Simulation summary

monoclinic HfO2 (space group P21/c), interstitial F, net spin 2 μB at charge +1 and 1 μB at charge 0, in a metastable form at charge 0; DD-r2SCAN (remark: the same atoms are lower as another defect); mass-weighted atomic displacement between the relaxed +1 and 0 charge states 3.66 amu^½ Å; maximum ionic displacement between the +1 and 0 charge states 0.39 angstrom
beta-Si3N4 (space group P63/m), Hf on Si's site, net spin 1 μB at charge -1 and 0 μB at charge -2; r²SCAN; mass-weighted atomic displacement between the relaxed -1 and -2 charge states 2.18 amu^½ Å; maximum ionic displacement between the -1 and -2 charge states 0.22 angstrom